Computed values

According to optB88-vdW on rev-vdW-DF2 geometries, an ordered monolayer of the alcohol C8H18O (R-OH → RO* + H*, R = octyl, H* on a surface anion) on bare GaN(10-10) (remark: this kind of calculation missed its lab check) has a packing density with the lowest energy per molecule (out of 2.43, 3.04 and 4.06) of 4.06 molecules/nm².

According to optB88-vdW on rev-vdW-DF2 geometries, an ordered monolayer of the carboxylic acid C12H22O2 (R-COOH → RCOO* + ½ H2, R = undec-10-enyl) on bare Cu(100) (remark: this kind of calculation missed its lab check) has a packing density with the lowest energy per molecule (out of 3.94, 4.51 and 5.26) of 5.26 molecules/nm².